Computed values

According to r²SCAN+rVV10, aniline adsorbed on GaAs(100)-(2×2), ending in As-S pairs (molecular adsorption, coverage 0.78 nm⁻²) has a net atoms-in-molecules (Bader) charge on the adsorbate of 0.03 e and a vacuum energy level shift on adsorption of -0.40 eV.

According to rev-vdW-DF2, adsorbed CH2CHCC on Si/Ti-terminated Ti5Si3(0001) (remark: the program warned about an electronic state) has a net QTAIM charge on the adsorbate of -2.03 e, a change in work function due to adsorption of one adsorbate per 1.44 nm² of -0.11 eV and a highest harmonic vibrational frequency of the adsorbate of 3131 cm-1.

According to rev-vdW-DF2, H adatom on Al/Rh-terminated RhAl(110) with 3.0 PF3 per nm² preadsorbed (1.01 nm² surface supercell) has a net QTAIM charge on the adsorbate of -0.34 e, a ΔWF on adsorption of -0.03 eV and a highest harmonic vibrational frequency of the adsorbate of 1075 cm-1.

At the rev-vdW-DF2 level, CHOH adsorbed on Ir(111) precovered with 3.9 CO per nm² (1.03 nm² cell) shows a net QTAIM charge on the adsorbate of 0.13 e, a ΔWF on adsorption of -0.24 eV and a highest harmonic vibrational frequency of the adsorbate of 3256 cm-1.

At the rev-vdW-DF2 level, SiH4 adsorbed on Si-terminated NbSi2(10-12) precovered with 3.9 N(CH3)2 per nm² (1.53 nm² cell) (remark: the layer rearranges into a higher form than its reference, and a lower one may exist; it may split as it lands) shows a net QTAIM charge on the adsorbate of -0.60 e, a ΔWF on adsorption of 0.08 eV and a highest harmonic vibrational frequency of the adsorbate of 2072 cm-1.

At the rev-vdW-DF2 level, SiH3Cl adsorbate on the Si-terminated (011) surface of IrSi (axis setting b < a < c) precovered with 5.1 F atoms per nm² (1.57 nm² surface supercell) (remark: it may split as it lands) shows a net QTAIM charge on the adsorbate of 0.16 e, a ΔWF on adsorption of -0.42 eV and a highest harmonic vibrational frequency of the adsorbate of 2244 cm-1.

At the rev-vdW-DF2 level, I_ad on acac/Rh(111) with an acac areal density of 1.9 nm⁻² (1.57 nm² cell, acac: acetylacetonate) shows a net QTAIM charge on the adsorbate of -0.01 e, a ΔWF on adsorption of -0.06 eV and a highest harmonic vibrational frequency of the adsorbate of 127 cm-1.

According to rev-vdW-DF2, Al(C2H5)3Cl adsorbed on Al/Cu-terminated θ-CuAl2(101) has a net QTAIM charge on the adsorbate of -0.88 e, a change in work function due to adsorption of one adsorbate per 1.41 nm² of 0.14 eV and a highest harmonic vibrational frequency of the adsorbate of 2995 cm-1.

According to r²SCAN+rVV10, Hf(NEtMe)4 adsorbed on bare wurtzite ZnO(10-10) (molecular adsorption, coverage 0.54 nm⁻²) has a net atoms-in-molecules (Bader) charge on the adsorbate of 0.23 e and a vacuum energy level shift on adsorption of -0.82 eV.

At the rev-vdW-DF2 level, CH2CCH2 on the Ni-terminated (100) surface of δ-Ni2Si (axes b < a < c) bearing 7.6 Si atoms per nm² (1.05 nm² surface supercell) shows a net QTAIM charge on the adsorbate of -1.32 e, a ΔWF on adsorption of -0.48 eV and a highest harmonic vibrational frequency of the adsorbate of 3097 cm-1.

According to rev-vdW-DF2, CH3 adsorbed on Ru/Si-terminated CsCl-type RuSi(110) precovered with 2.1 tmm per nm² (0.97 nm² cell, tmm: trimethylenemethane) has a net QTAIM charge on the adsorbate of -0.27 e, a ΔWF on adsorption of 0.01 eV and a highest harmonic vibrational frequency of the adsorbate of 3021 cm-1.

At the r²SCAN+rVV10 level, SiH3(NMe2) adsorbed on bare 4H-SiC(11-20) (molecular adsorption, coverage 0.93 nm⁻²) (remark: at best metastable, as a reacted form is lower in r2SCAN+rVV10) shows a net atoms-in-molecules (Bader) charge on the adsorbate of -0.05 e and a vacuum energy level shift on adsorption of -1.37 eV.